Task: estimate the HSE06 ΔSCF on r2SCAN+rVV10 geometries result for a surface Zn atom (bonded to 3 S, and to O of the adsorbate; 2.0 Å below the adsorbate-free surface's top heavy atom) beside reacted O3 (split into 3 × O (on S and Zn)) on bare zinc-blende ZnS(110) (θ = 0.82 nm⁻²) (remark: its lab check passed, but had no case like this; its calibration, in a metal, may not carry over; other products may be lower).
Answer: binding energy E_b of the zinc 2p3/2 level with respect to the vacuum level of the surface without adsorbates (calibrated to one measured line) 1027.47 eV

Task: estimate the PBEsol ΔSCF on r2SCAN+rVV10 geometries result for a surface Zn atom (bonded to 4 O, and to O of the adsorbate; 1.2 Å below the adsorbate-free surface's top heavy atom) beside reacted H2O2 (split into HO2 (on Zn) and H (on O)) on hydroxyl-terminated wurtzite ZnO(0001) with bridging OH at a surface density of 5.6 nm⁻² (θ = 0.92 nm⁻²) (remark: the slab has an unscreened polarization field; the slab's own field lowers the top's lines by roughly 0.2 eV against the substrate's; its calibration, in a metal, may not carry over; other products may be lower).
Answer: binding energy E_b of the zinc 2p3/2 level with respect to the vacuum level of the surface without adsorbates (calibrated to one measured line) 1024.11 eV